Simulation summary

rutile GeO2 (P42/mnm) with a 4.17% Sb fraction on the Ge sublattice (1.5×10²¹ cm⁻³), periodic array of neutral dopants, at the undoped r2SCAN lattice, no spin-orbit coupling by HSE06 on r²SCAN geometries (remark: not checked against measurements) -> height of the Fermi level above the conduction band bottom for rigid-band doping of the pure crystal to the same free-electron density 1.302 eV, N(EF) of the undoped host with rigid bands filled to the same electron concentration 2.2e+21 per eV per cm³
bare W(110), reaction Ni(CO)4 → Ni(CO)3* + CO* (dissociative adsorption), 1.13 nm² cell by transition-state theory on r²SCAN+rVV10 (remark: this method missed its lab check on barriers; a lower path may exist) -> log₁₀ of the first-order rate constant for reaction from the adsorbed state, in s⁻¹, at 100 °C 10.2, log₁₀ of the first-order rate constant for reaction from the adsorbed state, in s⁻¹, at 200 °C 10.7, log₁₀ of the first-order rate constant for reaction from the adsorbed state, in s⁻¹, at 300 °C 11.1, log₁₀ of the first-order rate constant for reaction from the adsorbed state, in s⁻¹, at 400 °C 11.4
hydroxylated α-cristobalite SiO2(101) (single silanols, 4.9 OH/nm²), band of the umbrella of CH3 bonded to N (mixed with the antisymmetric deformation of CH3 bonded to N; 7 modes per cell) at the reacting site after the step Mg-O-H* + Hf(NMe2)4 → Mg-O-Hf(NMe2)3* + HNMe2 (earlier: MgCp2 binds at O-H and loses Cp as CpH, then H2O replaces the grafted group's Cp with OH, releasing CpH), 1.6 nm² cell by r²SCAN+rVV10 (remark: such values missed their lab check in r2SCAN+rVV10; the product may have lower forms) -> minimum harmonic wavenumber among the band's modes 1427 cm⁻¹, position of the band's highest-lying mode in the harmonic approximation 1460 cm⁻¹
a-In-Zn-O (cation ratio In:Zn = 1:1), O atom (bonded to 3 In and 1 Zn; 3.62 Å from the defect) at an O vacancy (charge 0; the missing O was bonded to 1 In and 3 Zn; nearest metals In at 1.9 Å, Zn at 2.0 Å, Zn at 2.3 Å, Zn at 2.4 Å and In at 2.9 Å) by HSE06 on r²SCAN geometries (remark: such values missed their lab check; a learned potential made the glass; it may ionize in a larger cell) -> C_Q(¹⁷O) 2.78 MHz
Ir(111), with a quarter layer of O in fcc hollows (2×2), C atom (bonded to 3 H and N; one of 4 alike) of intact adsorbed SiH2(NMe2)2, coverage 0.98 per nm² by PBEsol ΔSCF on r²SCAN+rVV10 geometries (remark: not checked against measurements; at best metastable, as a reacted form is lower) -> core-level C 1s binding-energy shift (relative to C bonded to 3 H and N in gaseous SiH2(NMe2)2, after adding the adsorbate-free surface's work function) -0.30 eV
Si-centred dangling bond with O₂Si back-bonds near the interface of SiO2 grown on Si(111), 1.4 Å into the amorphous SiO2 from interface 1, total charge 0, reaction: Si• + HF → Si-F + H by RPBE (remark: one path at one site in one model; the released atom ends up bonded, not free; not checked against measurements) -> IS energy referenced to the separated reactants, neutral dangling bond and gas-phase HF 0.16 eV, energy of the transition state with respect to the neutral dangling bond plus free HF 0.22 eV
amorphous Ga-Zn oxide (Ga:Zn = 1:2), Zn atom (bonded to 4 O; 3.56 Å from the defect) at an O vacancy holding two H (charge +2; as one H on metal and a hydroxyl; the missing O was bonded to 2 Ga and 1 Zn; nearest metals Ga at 1.9 Å, Ga at 1.9 Å, Ga at 2.9 Å, Zn at 3.0 Å and Zn at 3.3 Å) by LAK on r²SCAN geometries (remark: such values missed their lab check; a learned potential made the glass) -> ⁶⁷Zn NQCC (C_Q) 26.7 MHz
cubic O3Y2, Ge-O pair (Ge_Y–O_i), charge +2, spin 1/2, on the Y site with 6 O at a mean 2.28 Å, about C1 symmetry, nucleus: O with 4 Y at 2.23 to 2.34 Å, 2.73 Å from the atom with the most spin by HSE -> isotropic ¹⁷O HFCC -10.9 MHz, A_dip(¹⁷O) (A∥ = A_iso + 2A_dip) -10.6 MHz, ¹⁷O nuclear quadrupole coupling e²Qq/h 0.81 MHz, asymmetry parameter η 0.42, spin density integrated over the atom's Voronoi cell 0.059 electrons, s-orbital spin population in the atom's PAW sphere 0.002 electrons
TiN(111) where the next N layer is entirely NH, reaction N-H* + AlMe2(OiPr) → N-AlMe(OiPr)* + CH4 (first ligand exchange), 0.93 nm² cell by rev-vdW-DF2//r²SCAN+rVV10 (remark: not checked against measurements) -> binding energy before reaction (negative if bound) -1.16 eV, net reaction energy including product desorption, from separated reactants to separated products -2.05 eV, pre-desorption reaction energy, from separated reactants to adsorbed products -2.25 eV, energy cost of desorbing the gaseous product from the surface 0.20 eV
β-Ga2O3 [C2/m, #12], C-for-O substitution (C_O), charge -1, spin 1/2, on the O site with 3 Ga at a mean 1.87 Å, about Cs symmetry, nucleus: O with 3 Ga at 1.84 to 1.96 Å, 2.99 Å from the atom with the most spin by HSE -> isotropic ¹⁷O HFCC -14.0 MHz, A_dip(¹⁷O) (A∥ = A_iso + 2A_dip) -4.25 MHz, ¹⁷O nuclear quadrupole coupling e²Qq/h 6.71 MHz, asymmetry parameter η 0.05, spin density integrated over the atom's Voronoi cell 0.031 electrons, s-orbital spin population in the atom's PAW sphere 0.002 electrons
aqueous cleavage of the Ge-Ge bond of Ge(OGeH3)3-GeH3 (a cluster model of germanium under its native oxide) by HF, 3 further explicit waters, etchant at 1 mol/L, associative path by PBE0-D3(BJ)/SMD//B3LYP-D4 (remark: this method missed its lab check) -> Gibbs free energy of the product complex relative to the separated reactants at 25 °C 31.7 kJ mol⁻¹
hafnon (HfO4Si), vanadium-for-Hf substitution by r²SCAN -> Bader charge of the V atom in charge state +1 2.39 e, Bader charge of the V atom in charge state 0 2.27 e, Bader charge of the V atom in charge state -1 2.03 e, Bader charge of the V atom in charge state -2 1.58 e
Si2Ta [P6222, #180], P diffusing interstitially, on the way P takes a site of Si and pushes that atom out, at the highest saddle for diffusion along [001], P next to 4 Si and 5 Ta, host Si displaced off the lattice sites by r²SCAN -> minimum P-Si distance 2.26 Å, minimum P-Ta distance 2.53 Å, off-center displacement of P from the vacancy at the nearest ideal Si site 0.29 Å
Ti adatom on Ta(100) by transition-state theory on r²SCAN+rVV10 (remark: this method missed its lab check on barriers) -> k_hop per path along the easiest direction (T = 25 °C) 2.5 s⁻¹, k_hop per path along the easiest direction (T = 100 °C) 720 s⁻¹, k_hop per path along the easiest direction (T = 250 °C) 450000 s⁻¹, k_hop per path along the easiest direction (T = 400 °C) 1.6e+07 s⁻¹
the reaction CH3N(CH3)CH2CH2NCH3* → CH3N(CH3)CH2CH2NCH2* + H* on Al-terminated NiAl(100) by harmonic transition-state theory on rev-vdW-DF2 (remark: this method missed its lab check on barriers; the barrier may be too low, as DFT didn't follow the whole path) -> log10 of the rate constant of the forward reaction in s⁻¹ at 200 °C 4.4, log10 of the rate constant of the forward reaction in s⁻¹ at 300 °C 5.9, log10 of the rate constant of the forward reaction in s⁻¹ at 400 °C 7.0, base-10 logarithm of the per-site reverse rate constant in s⁻¹ at 300 °C and unit coverages 0.9
cassiterite (O2Sn), Ir-for-Sn substitution (Ir_Sn), charge +1, spin 1, about D2h symmetry, nucleus: Ir with 6 O at 1.94 to 1.97 Å, part of the defect and with the most spin by DD-PBE0 on HSE06 geometries -> spin density integrated over the atom's Voronoi cell 1.222 electrons